{"formula": "zinc-blende cadmium telluride", "sg": "F-43m, no. 216", "case": "P(Te)–As(Te) complex, charge +2, C1 symmetry, local vibrational mode: the 4th highest of 5 found about its light atoms, mostly of atoms other than the defect's P", "xc": "r2SCAN", "remark": "the defect has a further local mode, which wasn't calculated", "harmonic wavenumber [cm-1]": 205}
{"formula": "zinc-blende indium phosphide", "sg": "F-43m, no. 216", "case": "Vac(In)–Se(P) complex, charge -1, spin 1/2, about Cs symmetry, nucleus: Se with 3 In at 2.64 to 2.66 Å, part of the defect, 4.17 Å from the atom with the most spin", "xc": "DD-PBE0 on HSE06 geometries", "remark": "the isotropic part lacks core polarization", "isotropic ⁷⁷Se hyperfine coupling a [MHz]": -1.02, "axial ⁷⁷Se hyperfine coupling b (A∥ = a + 2b) [MHz]": 1.65}
{"formula": "amorphous oxide with a metal composition of In:Ga:Zn = 1:3:6", "case": "O atom (bonded to 1 In and 3 Zn; 2.85 Å from the defect) at an O vacancy with one H 3.7 Å away (charge -1; as H on metal; the missing O was bonded to 1 Ga and 3 Zn; the metals nearest to the vacant site are Ga at 1.3 Å, Ga at 1.7 Å, Zn at 2.3 Å, Zn at 3.3 Å and Zn at 3.4 Å)", "xc": "LAK on r2SCAN geometries", "remark": "such values missed their lab check; a learned potential made the glass; metals trap two of the electrons, and in HSE06 such forms are almost never as stable as charge +1", "quadrupole coupling C_Q of ¹⁷O [MHz]": -2.10}
{"formula": "4H-silicon carbide", "sg": "P6_3mc, no. 186", "case": "F(i)–Be(Si) complex, 4H polytype, charge 0, spin 1/2, on the hexagonal site of Si, about Cs symmetry, nucleus: Si with 4 C at 1.85 to 1.91 Å, 1.85 Å from the atom with the most spin, mean of 2 alike", "xc": "PBEsol on HSE06 geometries", "net spin on the atom (in its Voronoi cell) [electrons]": 0.007}
{"formula": "single cobalt adatom at an A-type step, with its square microfacet, on Pd(111)", "xc": "RPBE", "remark": "the same calculation in r2SCAN+rVV10 missed its lab check on barriers; the adatom is metastable, as it's lower once it enters or rearranges the surface; the slab's magnetism may be an artefact", "hopping barrier on the upper terrace [eV]": 0.115, "hopping barrier along the step's foot [eV]": 0.543, "barrier for descending the step by a hop, from its upper edge [eV]": 0.523, "Ehrlich-Schwoebel barrier by a hop (descent saddle less terrace saddle) [eV]": 0.476, "barrier for descending the step by exchange, from its upper edge [eV]": 0.108, "Ehrlich-Schwoebel barrier by exchange (descent saddle less terrace saddle) [eV]": 0.061}
{"formula": "wurtzite aluminum nitride", "case": "Zr(Al)–O(N) complex, charge 0, spin 1, about Cs symmetry, nucleus: Zr with 4 N at 2.10 to 2.69 Å and 1 O at 2.21 Å, part of the defect and with the most spin", "xc": "HSE06", "remark": "hardly checked against measurements for such a metal; the ground state is unsure; much of the isotropic part may be the PAW potential's error; the isotropic part is numerically unsure by about 3 MHz; the orbital term is left out, and may be large; the isotropic part lacks core polarization", "isotropic ⁹¹Zr hyperfine coupling a [MHz]": 48.4}
{"formula": "cubic gallium arsenide", "case": "Li(i)–Be(Ga) complex, most stable geometry for each charge state", "xc": "r2SCAN", "lowest principal value of the elastic dipole (positive if it expands the crystal) (charge 0) [eV]": -2.8, "middle principal value of the elastic dipole (positive if it expands the crystal) (charge 0) [eV]": -2.2, "highest principal value of the elastic dipole (positive if it expands the crystal) (charge 0) [eV]": -2.2}
{"formula": "fluorinated alpha-Al2O3(0001), 10.2 F/nm²", "case": "reaction Al* + 3 F* + CH3OH(g) → Al vacancy + AlF2(OCH3)(g) + HF(g) at a top Al atom (originally bonded to 3 F and 3 O), with surface reconstruction, 1.37 nm² surface cell", "xc": "RPBE//r2SCAN+rVV10", "remark": "r2SCAN+rVV10 missed its lab check on which materials etch; the surface has many rebuilt forms, and lower ones may exist", "overall reaction energy per atom removed [eV]": 3.29}
{"formula": "amorphous In-Ga-O with In:Ga = 2:1", "case": "O atom (bonded to 4 In; 3.88 Å from the defect) at interstitial H (charge +1; as a hydroxyl; nearest metals Ga at 2.3 Å, In at 2.4 Å, Ga at 2.6 Å, In at 3.0 Å and In at 3.4 Å)", "xc": "HSE06 on r2SCAN geometries", "remark": "such values missed their lab check; a learned potential made the glass", "quadrupole coupling C_Q of ¹⁷O [MHz]": 2.30}
{"formula": "hydroxylated (-111) surface of monoclinic HfO2 with 2.3 terminal OH/nm² and 2.3 bridging OH/nm²", "case": "band of the bend of NH bonded to C and Hf (mixed with the symmetric Hf-O stretch of OH bonded to two Hf; skeletal bend at OH bonded to two Hf; the lower in wavenumber of 2 such; one mode per cell) at the reacting site after the step OH* + aniline → NHPh* + H2O, 1.3 nm² per periodic cell", "xc": "r2SCAN+rVV10", "remark": "such values missed their lab check in r2SCAN+rVV10; the product may have lower forms; less sure, as it couples to atoms that were held", "harmonic wavenumber [cm-1]": 456}
{"formula": "interstitial H near the Ge(111)/GeO2 interface", "case": "Δz = 2.9 Å into Ge from interface 1, 1 Ge bonded in the +1 state, 1 Ge in the -1 state", "xc": "r2SCAN", "remark": "one site in one model; its depth differs with its charge; the same calculation in HSE06 missed its lab check", "transition level above valence band of Ge (+1/0) [eV]": 0.18}
{"formula": "amorphous Al2O3 with an amorphous HfO2 overlayer", "case": "O atom (bonded to 3 Hf at 2.04 to 2.16 Å; 5.1 Å from the defect's centre; 5.8 Å into the amorphous HfO2 from the other interface) at an O vacancy (charge -2; spin moment 2 μB; 5.1 Å into the amorphous HfO2 from the interface) in a stack", "xc": "HSE06 ΔSCF", "remark": "atoms' shifts narrowly missed their lab check; one small model of the interface; the mean of any spin-split line; includes a wider rearrangement of the stack", "core-level O 1s binding-energy shift (relative to the same atom without the defect) [eV]": -0.35}
{"formula": "O vacancy with added N near the amorphous ZrO2/amorphous SiO2 interface", "case": "distance from interface 1 into the amorphous ZrO2: 0.3 Å", "xc": "HSE06", "remark": "one site in one model; this method missed its lab check", "isotropic N-14 hyperfine coupling of the atom with the most spin (charge state +4) [MHz]": 31.1}
{"formula": "interstitial O atom close to the interface of amorphous HfO2 with single-layer MoS2", "case": "0.1 Å into the monolayer MoS2 from interface 2, bonded to 3 Hf at charge +2, bonded to 3 Hf at charge -2", "xc": "HISS", "remark": "one site in one model; a metastable level in HSE06; includes a wider rearrangement of the stack; the defect moves or rebonds away from this site; the same calculation in HSE06 missed its lab check", "transition level above valence band of monolayer MoS2 (+2/+1) [eV]": 1.31, "transition level above valence band of monolayer MoS2 (+1/0) [eV]": 0.13}
{"formula": "SiH3SiH2 on the Ni-terminated (100) surface of δ-Ni2Si (axes b < a < c) bearing 5.7 Cl atoms per nm²", "case": "slab cell with a surface area of 1.05 nm²", "xc": "rev-vdW-DF2", "remark": "the layer rearranges into a higher form than its reference, and a lower one may exist; an adsorbate has partly split", "shortest bond from adsorbate Si to surface Ni [Å]": 2.24, "shortest bond from adsorbate Si to surface Si [Å]": 2.91, "shortest bond from adsorbate H to surface Ni [Å]": 1.58, "longest Si-H bond length within the adsorbate [Å]": 1.70, "Si-Si bond length within the adsorbate [Å]": 2.75}
{"formula": "hydroxylated wurtzite ZnO(0001), with 5.6 bridging OH per nm²", "case": "ordered monolayer of the aminosilane C16H37NSi (O-H* + R-SiMe2(NMe2) → O-SiMe2R* + HNMe2, R = dodecyl)", "xc": "rev-vdW-DF2", "remark": "not checked against measurements; the polar slab has an unscreened field; a small difference, which magnifies errors", "reaction energy per added molecule (on going from 2.22 to 2.77 per nm², negative if favourable) [eV]": -1.9}